Computed values

A neutral Rh vacancy in RhSi2 in Cmce (48-atom cell) was studied in DFT (r2SCAN), where its DOS within ~0.4 eV of E_F equals 0.293 states/eV per atom.

The (010) surface plane of suredaite (PbS3Sn) (7.8 Å film) was studied in optPBE-vdW, where its calculated bandgap energy equals 2.2 eV. In the lab, bulk PbS3Sn (orthorhombic, Pnma) shows a band gap of 1.05 eV.